Simulation summary

Within VASP (PBEsol), Be-doped (10^19.15 cm⁻³) GaP alloyed with 37% GaAs and grown at 850 °C with an anion share of 0.7 is found to have a log₁₀(p/cm⁻³) of 19.15, an acceptor depth of 0.0322 eV and a chemical potential excess over saturation of -0.551 eV.